Nb on the Hf site paired with S on the O site (Nb_Hf–S_O) in m-hafnium dioxide (charge -1, spin 1, on the O site with 3 Hf at a mean 2.08 Å, about C1 symmetry, nucleus: Nb with 6 O at 2.16 to 2.25 Å and 1 S at 2.34 Å, part of the defect and with the most spin) was studied in r2SCAN on HSE06 geometries (remark: transition-metal guests' couplings missed their lab check; the orbital term is left out, and may be large; in a test radical the isotropic part was over 25% off the all-electron value), where its dipolar ⁹³Nb hyperfine coupling T (A∥ = A_iso + 2T) equals 22.2 MHz.